{"formula": "Ge₁.₅Si₁.₅N₄", "sg": "P6₃/m", "case": "configurationally random alloy", "xc": "HSE06", "calculated band gap [eV]": 4.86}